Relaxed structures from a DFT study of these cases:
- interstitial N in Al4Ca (I4/mmm)
- interstitial N next to a vacancy of Ca in Al4Ca (I4/mmm)
- the rearranged defect that began as N on Al's site in Al4Ca (I4/mmm)
- interstitial N next to a vacancy of Al in Al4Ca (I4/mmm)

They can include metastable forms and reference structures, such as a clean host or a free molecule. Learned potentials proposed many of the starting structures, and made any amorphous part.

A periodic cell (Al144Ca36N), relaxed in r2SCAN:
181
Lattice="-12.993 0 11.2034 0 12.993 11.2034 0 12.993 -11.2034" pbc="T T T"
Ca 0 13.034 -11.134
Al 0 10.827 -8.394
Al -2.179 12.974 -8.369
Al 0 15.158 -8.385
Al 0 8.665 -6.878
Al 0 12.99 -6.864
Al 0 17.327 -6.864
Al -4.343 12.978 -6.85
Ca -2.17 10.828 -5.588
Ca -2.169 15.158 -5.608
Al 0 8.673 -4.333
Al -4.334 12.986 -4.31
Al 0 12.995 -4.322
Al 0 17.322 -4.322
Al 0 6.52 -2.804
Al -2.162 8.647 -2.799
Al -4.342 10.815 -2.794
Al 0 10.829 -2.798
Al -6.503 12.993 -2.801
Al -2.162 12.991 -2.798
Al -4.357 15.158 -2.792
Al 0 15.158 -2.797
Al -2.162 17.326 -2.798
Al 0 19.488 -2.798
Al -2.157 6.469 -1.277
Al -6.511 10.83 -1.272
Al -2.171 10.818 -1.277
Al -6.569 15.158 -1.291
Al -2.178 15.158 -1.278
Al -2.171 19.499 -1.277
N 0 2.165 -1.222
Ca -4.284 4.306 -0.015
Ca -4.333 8.661 -0.006
Ca 0 8.659 -0.001
Ca -8.709 13.018 -0.015
Ca -4.343 12.998 -0.004
Ca 0 12.988 -0.002
Ca -4.343 17.319 -0.004
Ca 0 17.329 -0.002
Ca 0 21.658 -0.001
Ca 0 4.29 0.069
Al -2.23 2.165 1.344
Al -6.483 6.493 1.272
Al -2.162 6.494 1.275
Al -10.831 10.83 1.275
Al -6.51 10.831 1.272
Al -2.175 10.822 1.268
Al -10.763 15.158 1.344
Al -6.508 15.158 1.26
Al -2.164 15.158 1.268
Al -6.51 19.486 1.272
Al -2.175 19.495 1.268
Al -2.162 23.823 1.275
Al -6.488 4.326 2.796
Al -2.179 4.35 2.835
Al -8.653 6.5 2.794
Al -4.325 6.494 2.807
Al 0 6.497 2.809
Al -10.824 8.665 2.801
Al -6.496 8.662 2.797
Al -2.169 8.659 2.801
Al -8.668 10.83 2.807
Al -4.34 10.824 2.794
Al 0 10.813 2.779
Al -10.814 12.974 2.835
Al -6.505 12.997 2.796
Al -2.175 12.991 2.788
Al -4.338 15.158 2.783
Al 0 15.158 2.797
Al -10.814 17.342 2.835
Al -6.505 17.319 2.796
Al -2.175 17.326 2.788
Al -8.668 19.487 2.807
Al -4.34 19.493 2.794
Al 0 19.504 2.779
Al -6.496 21.655 2.797
Al -2.169 21.658 2.801
Al -4.325 23.822 2.807
Al -4.368 2.165 2.853
Al -8.625 15.158 2.853
Al -8.654 4.327 4.314
Al -8.657 8.663 4.33
Al -4.336 8.661 4.33
Al 0 8.659 4.325
Al -4.339 12.997 4.314
Al 0 12.975 4.3
Al -4.339 17.32 4.314
Al 0 17.342 4.3
Al -8.657 21.654 4.33
Al -4.336 21.656 4.33
Al -4.343 4.346 4.354
Al -8.65 12.978 4.354
Al -8.65 17.339 4.354
Ca -6.481 2.165 5.608
Ca -10.812 6.509 5.575
Ca -6.5 6.5 5.608
Ca -2.17 6.496 5.616
Ca -10.823 10.828 5.616
Ca -6.493 10.824 5.608
Ca -2.181 10.815 5.575
Ca -10.824 15.158 5.595
Ca -6.512 15.158 5.608
Ca -2.153 15.158 5.59
Ca -10.823 19.489 5.616
Ca -6.493 19.493 5.608
Ca -2.181 19.502 5.575
Ca -6.5 23.817 5.608
Al 0 12.927 6.839
Al 0 17.39 6.839
Al -8.652 4.308 6.86
Al -4.334 4.338 6.893
Al -8.661 8.65 6.88
Al -4.332 8.674 6.88
Al 0 8.651 6.871
Al -8.659 12.986 6.893
Al -4.341 13.016 6.86
Al -8.659 17.331 6.893
Al -4.341 17.3 6.86
Al -4.332 21.643 6.88
Al -8.661 21.667 6.88
Al 0 15.158 8.106
Al -8.79 2.165 8.434
Al -10.795 4.314 8.364
Al -6.503 4.331 8.402
Al -8.672 6.479 8.399
Al -4.342 6.509 8.41
Al -10.831 8.647 8.405
Al -6.496 8.662 8.411
Al -2.162 8.677 8.405
Al -8.651 10.815 8.41
Al -4.321 10.845 8.399
Al 0 10.803 8.4
Al -10.831 12.991 8.405
Al -6.49 12.993 8.402
Al -2.198 13.01 8.364
Al -8.636 15.158 8.412
Al -4.203 15.158 8.434
Al -10.831 17.326 8.405
Al -6.49 17.324 8.402
Al -2.198 17.307 8.364
Al -8.651 19.502 8.41
Al -4.321 19.472 8.399
Al -10.831 21.67 8.405
Al -6.496 21.655 8.411
Al -8.672 23.838 8.399
Al -10.836 6.469 9.926
Al -6.511 6.494 9.932
Al -10.822 10.818 9.927
Al -6.482 10.83 9.932
Al -2.157 10.855 9.926
Al -10.815 15.158 9.925
Al -6.424 15.158 9.913
Al -10.822 19.499 9.927
Al -6.482 19.487 9.932
Al -10.836 23.848 9.926
Al -11.08 2.165 9.983
Al -1.913 15.158 9.983
Ca -8.709 4.306 11.188
Ca -8.66 8.661 11.197
Ca -4.333 8.663 11.197
Ca -8.65 12.998 11.2
Ca -4.284 13.018 11.188
Ca -8.65 17.319 11.2
Ca -8.66 21.656 11.197
Al -10.831 6.494 12.479
Al -10.818 10.822 12.471
Al -6.483 10.831 12.475
Al -10.829 15.158 12.471
Al -6.485 15.158 12.464
Al -10.818 19.495 12.471
Al -10.824 8.659 14.005
Al -8.653 10.824 13.998
Al -10.818 12.991 13.991
Al -6.488 12.997 13.999
Al -8.655 15.158 13.987
Al -10.818 17.326 13.991
Al -8.654 12.997 15.518
Ca -10.812 10.815 16.779
Ca -10.84 15.158 16.794
Al -8.652 13.016 18.064
Al -10.795 13.01 19.567

A periodic cell (Al144Ca35N), relaxed in r2SCAN:
180
Lattice="-12.993 0 11.2034 0 12.993 11.2034 0 12.993 -11.2034" pbc="T T T"
Al -2.139 12.993 -8.365
Al -0.022 10.838 -8.335
Al -0.022 15.148 -8.335
Al -4.313 12.993 -6.871
Al -0.018 8.66 -6.839
Al -0.002 12.993 -6.807
Al -0.018 17.326 -6.839
Ca -2.161 10.824 -5.562
Ca -2.161 15.162 -5.562
Al -0.001 8.652 -4.301
Al -4.32 12.993 -4.325
Al -0.001 17.334 -4.301
Al -0.013 6.479 -2.799
Al -2.175 8.638 -2.785
Al -4.375 10.83 -2.788
Al -0.014 10.819 -2.783
Al -6.471 12.993 -2.796
Al -2.169 12.993 -2.784
Al -4.375 15.156 -2.788
Al -0.014 15.167 -2.783
Al -2.175 17.348 -2.785
Al -0.013 19.507 -2.799
Al -2.171 6.463 -1.268
Al -6.567 10.835 -1.275
Al -2.196 10.815 -1.274
N -10.64 12.993 -1.305
Al -6.567 15.151 -1.275
Al -2.196 15.171 -1.274
Al -2.171 19.523 -1.268
Ca -8.716 8.734 -0.008
Ca -4.34 8.658 -0.007
Ca -4.349 12.993 0.002
Ca -0.005 12.993 -0.004
Ca -8.716 17.251 -0.008
Ca -4.34 17.328 -0.007
Ca -8.711 12.993 0.097
Al -2.115 2.113 1.272
Al -6.5 6.511 1.273
Al -2.161 6.468 1.276
Al -6.512 10.829 1.279
Al -2.176 10.813 1.269
Al -6.512 15.157 1.279
Al -2.176 15.173 1.269
Al -6.5 19.475 1.273
Al -2.161 19.518 1.276
Al -2.115 23.873 1.272
Al -10.864 10.794 1.368
Al -10.864 15.192 1.368
Al -4.297 2.173 2.797
Al -6.48 4.341 2.794
Al -2.166 4.297 2.803
Al -8.67 6.518 2.793
Al -4.329 6.487 2.799
Al -2.168 8.644 2.792
Al -6.506 8.668 2.811
Al -8.661 10.81 2.84
Al -4.342 10.821 2.798
Al -10.853 12.993 2.849
Al -6.51 12.993 2.812
Al -2.187 12.993 2.773
Al -8.661 15.176 2.84
Al -4.342 15.165 2.798
Al -6.506 17.318 2.811
Al -2.168 17.342 2.792
Al -8.67 19.468 2.793
Al -4.329 19.499 2.799
Al -6.48 21.645 2.794
Al -2.166 21.689 2.803
Al -4.297 23.813 2.797
Al -10.823 8.637 2.861
Al -10.823 17.349 2.861
Al -8.658 4.35 4.308
Al -4.323 4.334 4.34
Al -4.333 8.653 4.326
Al -4.343 12.993 4.32
Al -0.009 12.993 4.271
Al -4.333 17.333 4.326
Al -8.658 21.636 4.308
Al -4.323 21.652 4.34
Al -8.646 8.651 4.367
Al -8.669 12.993 4.351
Al -8.646 17.335 4.367
Ca -6.474 2.188 5.566
Ca -10.824 6.514 5.612
Ca -6.488 6.495 5.608
Ca -2.165 6.501 5.61
Ca -10.824 10.824 5.62
Ca -6.494 10.822 5.619
Ca -2.172 10.816 5.557
Ca -10.824 15.162 5.62
Ca -6.494 15.164 5.619
Ca -2.172 15.17 5.557
Ca -10.824 19.472 5.612
Ca -6.488 19.491 5.608
Ca -2.165 19.485 5.61
Ca -6.474 23.798 5.566
Al -0.038 12.993 6.803
Al -8.684 4.342 6.852
Al -4.341 4.336 6.888
Al -8.645 8.657 6.904
Al -4.308 8.663 6.872
Al -12.982 12.993 6.92
Al -8.645 12.993 6.891
Al -4.33 12.993 6.863
Al -8.645 17.329 6.904
Al -4.308 17.323 6.872
Al -8.684 21.644 6.852
Al -4.341 21.65 6.888
Al -0.005 10.815 8.331
Al -0.005 15.171 8.331
Al -8.722 2.201 8.364
Al -6.522 4.318 8.396
Al -8.665 6.48 8.402
Al -4.336 6.505 8.414
Al -10.82 8.609 8.422
Al -6.469 8.649 8.411
Al -2.147 8.701 8.405
Al -8.654 10.83 8.412
Al -4.297 10.827 8.408
Al -10.807 12.993 8.422
Al -6.479 12.993 8.409
Al -2.169 12.993 8.364
Al -8.654 15.156 8.412
Al -4.297 15.159 8.408
Al -6.469 17.337 8.411
Al -2.147 17.285 8.405
Al -10.82 17.377 8.422
Al -8.665 19.506 8.402
Al -4.336 19.481 8.414
Al -6.522 21.668 8.396
Al -8.722 23.785 8.364
Al -10.82 4.121 8.45
Al -10.82 21.865 8.45
Al -10.836 6.375 9.904
Al -6.504 6.478 9.934
Al -10.829 10.8 9.924
Al -6.476 10.82 9.927
Al -2.106 10.884 9.931
Al -2.106 15.102 9.931
Al -10.829 15.186 9.924
Al -6.476 15.166 9.927
Al -6.504 19.508 9.934
Al -10.836 19.611 9.904
Al -10.973 1.82 10.041
Al -10.973 24.166 10.041
Ca -12.983 4.272 11.2
Ca -12.99 8.64 11.198
Ca -8.667 8.641 11.196
Ca -4.312 8.68 11.199
Ca -8.654 12.993 11.201
Ca -4.316 12.993 11.201
Ca -12.99 17.346 11.198
Ca -8.667 17.345 11.196
Ca -4.312 17.306 11.199
Ca -12.983 21.714 11.2
Al -10.83 6.467 12.458
Al -10.819 10.819 12.468
Al -6.47 10.816 12.471
Al -10.819 15.167 12.468
Al -6.47 15.17 12.471
Al -10.83 19.519 12.458
Al -12.986 6.473 14.003
Al -10.822 8.641 13.98
Al -12.991 10.807 13.98
Al -8.646 10.809 13.983
Al -10.813 12.993 13.984
Al -6.456 12.993 13.976
Al -12.991 15.179 13.98
Al -8.646 15.177 13.983
Al -10.822 17.345 13.98
Al -12.986 19.513 14.003
Al -12.985 8.646 15.515
Al -8.623 12.993 15.484
Al -12.985 17.34 15.515
Ca -10.811 10.836 16.765
Ca -10.811 15.15 16.765
Al -8.565 12.993 18.018
Al -12.957 8.658 18.063
Al -12.957 17.328 18.063
Al -10.791 12.993 19.258

A periodic cell (Al144Ca35N), relaxed in r2SCAN:
180
Lattice="-12.993 0 11.2034 0 12.993 11.2034 0 12.993 -11.2034" pbc="T T T"
Al -2.146 13.013 -8.421
Al -0.02 15.139 -8.421
Al 0.001 8.678 -6.878
Al -4.315 13.007 -6.894
Al -0.008 13.001 -6.857
Al -0.014 17.308 -6.894
Ca -2.165 10.823 -5.608
Ca -2.151 15.144 -5.61
Al -4.312 12.981 -4.34
Al -2.14 8.697 -2.802
Al -4.355 10.82 -2.798
Al -0.019 10.829 -2.79
Al -6.47 13.026 -2.802
Al -2.162 13.012 -2.795
Al -4.343 15.148 -2.804
Al -0.019 15.155 -2.795
Al -2.155 17.336 -2.804
Al -0.033 19.463 -2.802
Al -2.173 6.551 -1.26
Al -6.544 10.852 -1.29
Al -2.19 10.854 -1.261
Al -6.513 15.192 -1.274
Al -2.186 15.179 -1.263
Al -2.199 19.506 -1.274
Ca -4.344 8.671 -0.003
Ca -0.005 8.675 0.032
Ca -8.676 13.005 -0.005
Ca -4.349 12.998 0.016
Ca -0.015 13.008 0.016
Ca -8.657 17.341 0.031
Ca -4.336 17.329 0.006
Ca -0.005 17.342 0.016
Ca -4.348 21.65 0.031
Ca -0.013 21.669 -0.005
Al -2.039 2.039 1.066
Al -10.877 10.877 1.231
Al -6.489 6.489 1.253
Al -2.156 6.458 1.277
Al -6.525 10.82 1.256
Al -2.165 10.83 1.29
Al -10.84 15.134 1.296
Al -6.5 15.167 1.276
Al -2.166 15.159 1.284
Al -6.486 19.479 1.286
Al -2.174 19.493 1.276
Al -2.141 23.833 1.296
Al -4.213 2.143 2.701
Al -2.143 4.213 2.701
Al -6.475 4.328 2.779
Al -8.653 6.519 2.776
Al -4.328 6.475 2.779
Al -2.174 8.639 2.788
Al -10.833 8.703 2.773
Al -6.519 8.653 2.776
Al -12.984 10.846 2.81
Al -8.703 10.833 2.773
Al -4.354 10.821 2.78
Al -10.846 12.984 2.81
Al -6.527 12.987 2.777
Al -2.157 13.003 2.827
Al -0.01 15.15 2.827
Al -8.664 15.176 2.814
Al -4.333 15.177 2.813
Al -10.814 17.312 2.808
Al -6.484 17.318 2.825
Al -2.184 17.326 2.813
Al -8.654 19.492 2.813
Al -4.325 19.476 2.825
Al -6.499 21.647 2.813
Al -2.183 21.657 2.814
Al -4.319 23.807 2.808
Al -0.016 10.881 2.853
Al -4.291 4.291 4.28
Al -8.647 4.351 4.296
Al -4.351 8.647 4.296
Al -8.674 8.674 4.317
Al -0.006 8.662 4.311
Al -8.678 12.992 4.326
Al -4.362 12.989 4.295
Al -8.654 17.336 4.347
Al -4.343 21.647 4.347
Al -8.663 21.656 4.335
Al -0.044 13.037 4.445
Al -4.322 17.315 4.376
Ca -6.476 2.164 5.558
Ca -10.789 6.529 5.552
Ca -6.477 6.477 5.559
Ca -2.164 6.476 5.558
Ca -10.828 10.828 5.604
Ca -6.529 10.789 5.552
Ca -2.188 10.782 5.567
Ca -10.823 15.158 5.595
Ca -6.505 15.152 5.6
Ca -10.821 19.48 5.602
Ca -6.485 19.478 5.631
Ca -2.159 19.498 5.6
Ca -6.487 23.814 5.602
Ca -2.13 15.123 5.845
Al -8.608 4.338 6.84
Al -4.297 4.297 6.842
Al -4.338 8.608 6.84
Al -4.436 12.879 6.823
Al -8.644 8.644 6.87
Al -12.965 8.671 6.872
Al -12.987 12.987 6.882
Al -8.671 12.965 6.872
Al -12.981 17.305 6.863
Al -8.64 17.309 6.889
Al -4.27 17.263 6.934
Al -8.655 21.648 6.874
Al -4.316 21.633 6.889
Al -0.026 13.019 7.043
N -1.179 14.172 8.092
Al -2.38 12.747 8.331
Al -8.656 2.183 8.38
Al -10.729 4.389 8.401
Al -6.46 4.351 8.382
Al -12.985 6.544 8.425
Al -8.662 6.486 8.398
Al -4.351 6.46 8.382
Al -10.807 8.692 8.415
Al -6.486 8.662 8.398
Al -2.183 8.656 8.38
Al -4.389 10.729 8.401
Al -0.127 10.736 8.363
Al -8.692 10.807 8.415
Al -10.829 13.012 8.413
Al -6.544 12.985 8.425
Al -4.443 15.028 8.405
Al -8.697 15.133 8.402
Al -10.82 17.348 8.406
Al -6.478 17.324 8.412
Al -2.035 17.436 8.405
Al -8.678 19.488 8.399
Al -4.331 19.47 8.412
Al -10.828 21.718 8.401
Al -6.495 21.671 8.399
Al -8.725 23.821 8.401
Al -2.064 15.057 9.63
Al -10.819 6.53 9.944
Al -6.508 6.508 9.935
Al -6.53 10.819 9.944
Al -10.854 15.183 9.942
Al -6.551 15.166 9.944
Al -10.852 19.537 9.913
Al -6.512 19.505 9.919
Al -10.956 23.949 9.886
Al -10.805 2.212 9.97
Al -2.212 10.805 9.97
Al -10.857 10.857 9.954
Ca -4.301 17.294 11.147
Ca -12.987 4.332 11.157
Ca -8.675 8.675 11.233
Ca -8.675 12.998 11.235
Ca -4.332 12.987 11.157
Ca -8.671 17.337 11.2
Ca -8.694 21.687 11.171
Al -10.816 6.487 12.486
Al -10.848 10.848 12.513
Al -6.487 10.816 12.486
Al -6.458 15.149 12.48
Al -10.83 15.158 12.494
Al -10.82 19.518 12.459
Al -12.984 6.488 13.998
Al -10.824 8.657 14.009
Al -8.657 10.824 14.009
Al -6.488 12.984 13.998
Al -8.639 15.167 13.992
Al -10.821 17.347 13.984
Al -12.987 19.52 13.981
Al -10.881 13.009 14.056
Al -8.662 12.999 15.515
Al -12.989 17.355 15.499
Ca -10.826 10.826 16.821
Ca -10.782 15.181 16.771
Al -12.879 17.429 18.026
Al -12.988 8.606 18.055
Al -8.606 12.988 18.055
Al -12.747 15.373 19.534
Al -10.736 13.12 19.566

A periodic cell (Al143Ca36N), relaxed in r2SCAN:
180
Lattice="-12.993 0 11.2034 0 12.993 11.2034 0 12.993 -11.2034" pbc="T T T"
Al -0.003 10.827 -8.396
Al -2.153 12.993 -8.409
Al -0.003 15.159 -8.396
Al -4.331 12.993 -6.879
Ca -2.163 10.835 -5.614
Ca -2.163 15.151 -5.614
Al -4.333 12.993 -4.329
Al -2.167 8.644 -2.793
Al -4.33 10.835 -2.797
Al -0.007 10.834 -2.794
Al -6.509 12.993 -2.803
Al -2.159 12.993 -2.798
Al -4.33 15.151 -2.797
Al -0.007 15.152 -2.794
Al -2.167 17.342 -2.793
Al -2.164 6.424 -1.295
Al -6.487 10.832 -1.258
Al -2.17 10.817 -1.264
Al -6.487 15.154 -1.258
Al -2.17 15.169 -1.264
Al -2.164 19.562 -1.295
Ca -0.023 4.272 -0.027
Ca -8.658 8.673 -0.002
Ca -4.328 8.654 0.018
Ca -0.01 8.654 0.001
Ca -8.65 12.993 0.013
Ca -4.326 12.993 0.044
Ca -0.019 12.993 0.015
Ca -8.658 17.313 -0.002
Ca -4.328 17.332 0.018
Ca -0.01 17.332 0.001
Ca -0.023 21.714 -0.027
Al -2.171 2.209 1.276
Al -6.502 6.476 1.266
Al -2.168 6.47 1.256
Al -10.837 10.846 1.269
Al -6.478 10.844 1.296
Al -2.184 10.839 1.287
Al -10.837 15.14 1.269
Al -6.478 15.142 1.296
Al -2.184 15.146 1.287
Al -6.502 19.51 1.266
Al -2.168 19.516 1.256
Al -2.171 23.777 1.276
Al -4.341 2.176 2.809
Al -6.498 4.311 2.797
Al -2.165 4.331 2.826
Al -8.667 6.491 2.796
Al -4.332 6.482 2.784
Al -0.006 6.479 2.79
Al -2.163 8.649 2.778
Al -10.829 8.677 2.795
Al -6.505 8.652 2.784
Al -8.662 10.835 2.8
Al -0.014 10.845 2.809
Al -10.801 12.993 2.819
Al -0.014 15.141 2.809
Al -8.662 15.151 2.8
Al -10.829 17.309 2.795
Al -6.505 17.334 2.784
Al -2.163 17.337 2.778
Al -8.667 19.495 2.796
Al -4.332 19.503 2.784
Al -0.006 19.507 2.79
Al -6.498 21.675 2.797
Al -2.165 21.655 2.826
Al -4.341 23.81 2.809
Al -4.323 10.933 2.872
Al -6.384 12.993 2.873
Al -2.25 12.993 2.863
Al -4.323 15.053 2.872
Al -8.667 4.321 4.325
Al -4.343 4.335 4.341
Al -12.98 8.668 4.34
Al -8.666 8.66 4.323
Al -4.332 8.663 4.287
Al -12.98 12.993 4.334
Al -8.62 12.993 4.34
Al -12.98 17.318 4.34
Al -8.666 17.326 4.323
Al -4.332 17.323 4.287
Al -8.667 21.665 4.325
Al -4.343 21.651 4.341
Al -0.042 12.993 4.375
Al -4.305 12.993 4.665
Ca -6.504 2.158 5.606
Ca -10.824 6.501 5.599
Ca -6.507 6.487 5.594
Ca -2.168 6.471 5.589
Ca -10.8 10.845 5.615
Ca -6.494 10.797 5.568
Ca -2.176 10.782 5.607
Ca -10.8 15.141 5.615
Ca -6.494 15.189 5.568
Ca -2.176 15.204 5.607
Ca -10.824 19.485 5.599
Ca -6.507 19.499 5.594
Ca -2.168 19.515 5.589
Ca -6.504 23.828 5.606
Al -4.33 8.623 6.831
Al -4.33 17.363 6.831
Al -8.682 4.321 6.875
Al -4.342 4.325 6.884
Al -0.027 8.622 6.851
Al -12.988 8.676 6.881
Al -8.65 8.66 6.875
Al -12.964 12.993 6.882
Al -8.508 12.993 6.905
Al -12.988 17.31 6.881
Al -8.65 17.326 6.875
Al -0.027 17.363 6.851
Al -8.682 21.665 6.875
Al -4.342 21.661 6.884
Al -0.25 12.993 6.953
Al -2.826 12.993 7.99
Al -6.136 12.993 8.209
Al -4.351 10.783 8.274
Al -4.351 15.203 8.274
Al -8.653 2.159 8.414
Al -10.852 4.317 8.395
Al -6.512 4.328 8.411
Al -12.99 6.509 8.394
Al -8.663 6.492 8.4
Al -4.335 6.494 8.396
Al -10.819 8.658 8.406
Al -6.482 8.679 8.403
Al -2.186 8.765 8.411
Al -8.651 10.825 8.41
Al -10.764 12.993 8.376
Al -8.651 15.161 8.41
Al -2.186 17.221 8.411
Al -10.819 17.328 8.406
Al -6.482 17.307 8.403
Al -12.99 19.477 8.394
Al -8.663 19.494 8.4
Al -4.335 19.492 8.396
Al -10.852 21.669 8.395
Al -6.512 21.658 8.411
Al -8.653 23.827 8.414
Al -10.829 2.14 9.921
Al -10.828 6.482 9.927
Al -6.499 6.509 9.926
Al -10.829 10.836 9.926
Al -6.456 10.902 9.885
Al -2.198 11.111 9.882
N -2.286 12.993 9.86
Al -2.198 14.875 9.882
Al -6.456 15.084 9.885
Al -10.829 15.15 9.926
Al -10.828 19.504 9.927
Al -6.499 19.477 9.926
Al -10.829 23.846 9.921
Ca -0.082 12.993 11.144
Ca -8.662 8.673 11.193
Ca -4.32 8.717 11.155
Ca -8.658 12.993 11.169
Ca -8.662 17.313 11.193
Ca -4.32 17.269 11.155
Ca -4.301 12.993 11.276
Al -10.833 6.482 12.469
Al -10.837 10.836 12.476
Al -6.496 10.837 12.453
Al -6.496 15.149 12.453
Al -10.837 15.15 12.476
Al -10.833 19.504 12.469
Al -10.825 8.658 13.987
Al -8.661 10.833 13.994
Al -10.868 12.993 14.022
Al -6.512 12.993 14.008
Al -8.661 15.153 13.994
Al -10.825 17.328 13.987
Al -12.991 8.651 15.51
Al -8.68 12.993 15.532
Al -12.991 17.335 15.51
Ca -10.862 10.842 16.799
Ca -10.862 15.144 16.799
Al -8.702 12.993 18.085
Al -12.977 10.757 19.574
Al -10.911 12.993 19.557
Al -12.977 15.229 19.574

A periodic cell (Al143Ca36N), relaxed in r2SCAN:
180
Lattice="-12.993 0 11.2034 0 12.993 11.2034 0 12.993 -11.2034" pbc="T T T"
Al -2.159 13.079 -8.47
Al -0.088 15.15 -8.47
Al -0.002 10.827 -8.41
Al -0.007 8.663 -6.877
Al -4.315 13.006 -6.902
Al -0.01 13.001 -6.899
Al -0.015 17.306 -6.902
Ca -2.157 15.148 -5.665
Ca -2.167 10.838 -5.638
Al 0 12.991 -4.35
Al -4.301 12.987 -4.349
Al -0.031 6.552 -2.783
Al -2.159 8.683 -2.794
Al -4.339 10.833 -2.804
Al -0.015 10.848 -2.797
Al -6.444 13.004 -2.796
Al -2.152 13.006 -2.804
Al -4.347 15.146 -2.804
Al -0.014 15.144 -2.804
Al -2.154 17.338 -2.804
Al -0.013 19.435 -2.796
Al -6.508 10.84 -1.269
Al -2.179 10.846 -1.26
Al -6.53 15.177 -1.277
Al -2.181 15.172 -1.264
Al -2.186 19.521 -1.277
Al -2.187 6.531 -1.237
Ca -0.012 4.375 0.04
Ca -4.339 8.67 0.008
Ca -0.008 8.671 0.021
Ca -12.958 12.956 0.025
Ca -8.669 13.009 0.015
Ca -4.34 13.003 0.018
Ca -0.005 12.996 0.015
Ca -4.334 17.325 0.003
Ca -0.011 17.332 0.018
Ca -0.018 21.66 0.015
Al -2.132 2.13 0.935
Al -6.498 6.496 1.27
Al -2.174 6.482 1.307
Al -10.815 10.813 1.283
Al -6.502 10.83 1.277
Al -2.165 10.837 1.294
Al -10.844 15.161 1.274
Al -6.5 15.172 1.273
Al -2.16 15.151 1.289
Al -6.489 19.48 1.28
Al -2.18 19.491 1.273
Al -2.17 23.836 1.275
Al -4.21 2.153 2.713
Al -2.155 4.208 2.713
Al -6.494 4.341 2.808
Al -8.66 6.495 2.799
Al -4.343 6.492 2.808
Al -10.828 8.659 2.813
Al -6.497 8.659 2.799
Al -2.169 8.66 2.812
Al -8.661 10.826 2.813
Al -4.338 10.831 2.81
Al -10.829 12.993 2.794
Al -6.5 13.002 2.793
Al -2.146 12.997 2.845
Al -0.006 15.137 2.845
Al -8.672 15.162 2.796
Al -4.331 15.159 2.812
Al -10.826 17.322 2.8
Al -6.475 17.321 2.821
Al -2.167 17.323 2.813
Al -8.655 19.487 2.805
Al -4.33 19.466 2.821
Al -0.01 19.491 2.794
Al -6.496 21.646 2.805
Al -2.171 21.664 2.796
Al -4.331 23.817 2.8
Al -8.66 4.337 4.333
Al -4.301 4.3 4.295
Al -8.656 8.655 4.333
Al -4.339 8.659 4.333
Al -8.665 12.998 4.326
Al -4.341 12.995 4.339
Al -8.657 17.323 4.33
Al -0.004 17.332 4.34
Al -8.658 21.649 4.337
Al -4.331 21.648 4.33
Al -4.309 17.3 4.371
Ca -6.472 2.164 5.565
Ca -10.814 6.521 5.579
Ca -6.479 6.477 5.6
Ca -2.166 6.47 5.565
Ca -10.828 10.826 5.592
Ca -6.523 10.812 5.579
Ca -2.188 10.775 5.603
Ca -10.84 15.158 5.565
Ca -6.507 15.158 5.616
Ca -10.823 19.47 5.594
Ca -6.482 19.473 5.611
Ca -2.167 19.499 5.616
Ca -6.479 23.815 5.594
Ca -2.097 15.088 5.819
Al -8.648 4.325 6.882
Al -4.307 4.305 6.853
Al -8.65 8.648 6.881
Al -4.326 8.646 6.882
Al 0.001 8.58 6.868
Al -12.989 8.692 6.874
Al -8.693 12.988 6.874
Al -4.42 12.981 6.878
Al -12.989 17.292 6.854
Al -8.657 17.314 6.879
Al -4.278 17.27 6.936
Al -8.652 21.643 6.88
Al -4.322 21.649 6.879
N -1.114 14.105 7.785
Al -8.702 2.152 8.415
Al -10.83 4.336 8.388
Al -6.474 4.344 8.389
Al -8.67 6.489 8.413
Al -4.346 6.472 8.389
Al -10.823 8.666 8.405
Al -6.491 8.668 8.413
Al -2.154 8.7 8.415
Al -8.668 10.821 8.405
Al -4.338 10.829 8.388
Al -10.85 13.006 8.407
Al -6.554 13.022 8.42
Al -8.684 15.15 8.409
Al -10.834 17.33 8.4
Al -6.494 17.317 8.407
Al -8.669 19.481 8.408
Al -4.326 19.486 8.407
Al -10.826 21.654 8.401
Al -6.49 21.66 8.408
Al -8.662 23.818 8.401
Al -4.376 15.126 8.5
Al -2.135 17.368 8.5
Al -2.466 13.212 8.634
Al -0.221 15.457 8.634
Al -10.944 2.169 9.916
Al -10.842 6.5 9.932
Al -6.502 6.501 9.935
Al -10.838 10.836 9.935
Al -6.502 10.84 9.932
Al -2.171 10.942 9.916
Al -10.847 15.171 9.944
Al -10.842 19.499 9.934
Al -6.5 19.491 9.927
Al -10.82 23.811 9.943
Al -6.533 15.178 9.966
Ca -8.684 4.331 11.195
Ca -8.665 8.663 11.206
Ca -4.333 8.682 11.195
Ca -8.673 12.999 11.224
Ca -4.376 13.003 11.244
Ca -8.672 17.33 11.212
Ca -4.332 17.323 11.2
Ca -8.657 21.648 11.199
Al -10.818 6.502 12.48
Al -10.831 10.83 12.485
Al -6.504 10.816 12.48
Al -10.839 15.157 12.497
Al -6.484 15.166 12.51
Al -10.832 19.493 12.481
Al -12.986 6.496 14.005
Al -10.82 8.661 14.011
Al -12.988 10.849 14.028
Al -8.663 10.818 14.011
Al -10.851 12.986 14.028
Al -6.498 12.984 14.005
Al -8.662 15.16 14.015
Al -10.833 17.329 14.013
Al -12.988 8.662 15.529
Al -8.664 12.986 15.529
Al -12.981 12.979 15.619
Ca -10.823 10.821 16.828
Ca -10.777 15.18 16.806
Al -8.582 12.99 18.071
Al -12.983 17.411 18.081
Al -12.927 12.925 18.22
Al -12.99 10.694 19.626
Al -10.696 12.988 19.626
